crystal; symmetry; system; functional; atomic volume [A^3/atom]
GaIn7Se5S3; P3m1; at 4.5 GPa; r2SCAN+D3(BJ); 25